We ran HSE06-D3(BJ)//r2SCAN+rVV10 with a ωB97M-V cluster correction on the etch step (*O)SiF3 + HF(g) + NH3(g) → *OH + NH3(g) + SiF4(g) (HF breaking the last Si-O back bond, with NH3 as the proton's relay; once the site has reacted with 2 HF) on a-SiO2 with 4.1 F atoms/nm² (Si center with bond distances of 1.56, 1.57 and 1.57 Å to F and 1.60 Å to O before reaction, 1.60 Å bond cleaved, 1.45 nm² simulation cell) (remark: r2SCAN+rVV10 missed its lab check on barriers; a barrierless path may exist; a higher saddle may lie on the way; a proton is already shared or passed in the adsorbed state; one patch of a glass that a learned potential made; one site of one small amorphous model; the saddle covers only a later part of the step; the surface is metastable, as it has a lower form) and found that its activation barrier relative to the adsorbed reactants is 0.73 eV and its overall reaction barrier, taken as the greatest climb from any state to a later one on the energy profile including desorption is 1.34 eV.